Relaxed structures from a DFT study of the gas-phase protolysis RuCl4 + HBr → RuBrCl3 + HCl

They can include metastable forms and fragments. Learned potentials proposed many of the starting structures.

A free molecule (1 Br, 3 Cl and 1 Ru atoms, triplet), relaxed in ωB97X-D3(BJ):
5
pbc="F F F"
Ru -0.178 0.063 0.283
Br 0.562 -1.84 -0.792
Cl 0.622 1.533 -1.102
Cl -2.295 0.051 -0.303
Cl 1.289 0.193 1.914

A free molecule (1 Br, 3 Cl and 1 Ru atoms, quintet), relaxed in ωB97X-D3(BJ):
5
pbc="F F F"
Ru 0.006 -0.031 0.034
Br -1.073 1.94 -0.638
Cl -1.788 -1.32 0.081
Cl 1.387 -1.501 -0.876
Cl 1.468 0.911 1.399
